Within SevenNet-0 (machine-learned potential), TiTa2Nb6 (space group P-31m, no. 162) is found to have a frequency of the lowest Γ-point optical mode (negative values denote imaginary frequencies) of 58.83 cm-1.

Within PBEsol, Nb2MoAl (space group Fm-3m, no. 225) is found to have a frequency of the lowest Γ-point optical mode (negative values denote imaginary frequencies) of 123.9 cm-1.

Al4TeSe5 (space group C2, no. 5) was studied in r2SCAN, where its electron effective mass equals 0.11 mₑ.

Within PBEsol, Y3CoTe (space group P21/m, no. 11) is found to have a DOS within ~0.2 eV of E_F of 0.815 states/eV per atom.